First-principles data

When Sc substituting for V in V (Im-3m) (1 in 32) is calculated with DFT-PBEsol, the density of states within about 0.4 eV of the Fermi energy is 1.619 states/eV per atom.
When neutral V_Ti (site 1 of 2) in C5HfTi4 (C2/m) (supercell size: 30 atoms) is calculated with rev-vdW-DF2, the density of states within about 0.4 eV of the Fermi energy is 0.278 states/eV per atom.